First-principles data

Task: estimate the G0W0@ωB97X-D3(BJ)//ωB97X-D3(BJ) result for gaseous Sn(OH)(dmamp) (name: (1-dimethylamino-2-methyl-2-propoxo)(hydroxo)tin) (remark: not checked against measurements).
Answer: electron binding energy of occupied level 14, numbered downward from the highest with degenerate levels taken together 14.8 eV, electron binding energy of occupied level 15, numbered downward from the highest with degenerate levels taken together 15.1 eV, electron binding energy of occupied level 16, numbered downward from the highest with degenerate levels taken together 15.5 eV, electron binding energy of occupied level 17, numbered downward from the highest with degenerate levels taken together 16.6 eV, electron binding energy of occupied level 18, numbered downward from the highest with degenerate levels taken together 17.3 eV and electron binding energy of occupied level 19, numbered downward from the highest with degenerate levels taken together 18.0 eV

Task: estimate the G0W0@ωB97X-D3(BJ)//ωB97X-D3(BJ) result for gaseous GaClI2 (name: chlorodiiodogallium) (remark: not checked against measurements).
Answer: electron binding energy of occupied level 14, numbered downward from the highest with degenerate levels taken together 28.0 eV

Q: What does G0W0@ωB97X-D3(BJ)//ωB97X-D3(BJ) give for gaseous Si(nPr)F3 (name: trifluoro(propyl)silane) (remark: not checked against measurements)?
A: The electron binding energy of occupied level 14, numbered downward from the highest with degenerate levels taken together is 20.4 eV, the electron binding energy of occupied level 15, numbered downward from the highest with degenerate levels taken together is 22.9 eV, the electron binding energy of occupied level 16, numbered downward from the highest with degenerate levels taken together is 25.6 eV, the electron binding energy of occupied level 17, numbered downward from the highest with degenerate levels taken together is 37.6 eV and the electron binding energy of occupied level 18, numbered downward from the highest with degenerate levels taken together is 38.4 eV.

Task: estimate the G0W0@ωB97X-D3(BJ)//ωB97X-D3(BJ) result for gaseous AlH2(NHtBu) (name: (tert-butylamido)dihydridoaluminium) (remark: not checked against measurements).
Answer: electron binding energy of occupied level 14, numbered downward from the highest with degenerate levels taken together 22.4 eV, electron binding energy of occupied level 15, numbered downward from the highest with degenerate levels taken together 24.1 eV and electron binding energy of occupied level 16, numbered downward from the highest with degenerate levels taken together 27.3 eV

Q: What does G0W0@ωB97X-D3(BJ)//ωB97X-D3(BJ) give for gaseous GaCl(NMe2)2 (name: chlorobis(dimethylamido)gallium) (remark: not checked against measurements)?
A: The electron binding energy of occupied level 14, numbered downward from the highest with degenerate levels taken together is 23.0 eV, the electron binding energy of occupied level 15, numbered downward from the highest with degenerate levels taken together is 24.3 eV, the electron binding energy of occupied level 16, numbered downward from the highest with degenerate levels taken together is 26.2 eV, the electron binding energy of occupied level 17, numbered downward from the highest with degenerate levels taken together is 26.3 eV, the electron binding energy of occupied level 18, numbered downward from the highest with degenerate levels taken together is 26.4 eV and the electron binding energy of occupied level 19, numbered downward from the highest with degenerate levels taken together is 27.8 eV.

Task: estimate the G0W0@ωB97X-D3(BJ)//ωB97X-D3(BJ) result for gaseous AlCl2(OPh) (name: dichloro(phenoxo)aluminium) (remark: not checked against measurements).
Answer: electron binding energy of occupied level 14, numbered downward from the highest with degenerate levels taken together 16.7 eV, electron binding energy of occupied level 15, numbered downward from the highest with degenerate levels taken together 18.0 eV, electron binding energy of occupied level 16, numbered downward from the highest with degenerate levels taken together 19.8 eV, electron binding energy of occupied level 17, numbered downward from the highest with degenerate levels taken together 20.1 eV, electron binding energy of occupied level 18, numbered downward from the highest with degenerate levels taken together 23.5 eV and electron binding energy of occupied level 19, numbered downward from the highest with degenerate levels taken together 25.4 eV

Task: estimate the G0W0@ωB97X-D3(BJ)//ωB97X-D3(BJ) result for gaseous In(SiCl3)Cl2 (name: dichloro(trichlorosilyl)indium) (remark: not checked against measurements).
Answer: electron binding energy of occupied level 14, numbered downward from the highest with degenerate levels taken together 26.2 eV and electron binding energy of occupied level 15, numbered downward from the highest with degenerate levels taken together 27.0 eV

Task: estimate the G0W0@ωB97X-D3(BJ)//ωB97X-D3(BJ) result for gaseous Se(NHMe)(NEtMe) (name: (ethylmethylamido)(methylamido)selenium) (remark: not checked against measurements).
Answer: electron binding energy of occupied level 14, numbered downward from the highest with degenerate levels taken together 20.9 eV, electron binding energy of occupied level 15, numbered downward from the highest with degenerate levels taken together 21.6 eV, electron binding energy of occupied level 16, numbered downward from the highest with degenerate levels taken together 22.8 eV, electron binding energy of occupied level 17, numbered downward from the highest with degenerate levels taken together 24.1 eV, electron binding energy of occupied level 18, numbered downward from the highest with degenerate levels taken together 27.4 eV and electron binding energy of occupied level 19, numbered downward from the highest with degenerate levels taken together 28.2 eV

Task: estimate the G0W0@ωB97X-D3(BJ)//ωB97X-D3(BJ) result for gaseous SbH2(NEtMe) (name: (ethylmethylamido)dihydridoantimony) (remark: not checked against measurements).
Answer: electron binding energy of occupied level 14, numbered downward from the highest with degenerate levels taken together 23.9 eV and electron binding energy of occupied level 15, numbered downward from the highest with degenerate levels taken together 27.5 eV

Q: What does G0W0@ωB97X-D3(BJ)//ωB97X-D3(BJ) give for gaseous Ga(allyl)3 (name: tris(allyl)gallium) (remark: not checked against measurements)?
A: The electron binding energy of occupied level 14, numbered downward from the highest with degenerate levels taken together is 24.7 eV, the electron binding energy of occupied level 15, numbered downward from the highest with degenerate levels taken together is 25.1 eV, the electron binding energy of occupied level 16, numbered downward from the highest with degenerate levels taken together is 25.2 eV, the electron binding energy of occupied level 17, numbered downward from the highest with degenerate levels taken together is 25.2 eV, the electron binding energy of occupied level 18, numbered downward from the highest with degenerate levels taken together is 25.3 eV and the electron binding energy of occupied level 19, numbered downward from the highest with degenerate levels taken together is 25.3 eV.

Task: estimate the G0W0@ωB97X-D3(BJ)//ωB97X-D3(BJ) result for gaseous Mg(OH)(OtBu) (name: (tert-butoxo)(hydroxo)magnesium) (remark: not checked against measurements).
Answer: electron binding energy of occupied level 14, numbered downward from the highest with degenerate levels taken together 29.4 eV

Task: estimate the G0W0@ωB97X-D3(BJ)//ωB97X-D3(BJ) result for gaseous GaCl3(NMe3) (name: trichloro(trimethylamine)gallium) (remark: not checked against measurements).
Answer: electron binding energy of occupied level 14, numbered downward from the highest with degenerate levels taken together 24.1 eV, electron binding energy of occupied level 15, numbered downward from the highest with degenerate levels taken together 24.2 eV, electron binding energy of occupied level 16, numbered downward from the highest with degenerate levels taken together 24.6 eV, electron binding energy of occupied level 17, numbered downward from the highest with degenerate levels taken together 26.9 eV, electron binding energy of occupied level 18, numbered downward from the highest with degenerate levels taken together 27.0 eV and electron binding energy of occupied level 19, numbered downward from the highest with degenerate levels taken together 30.5 eV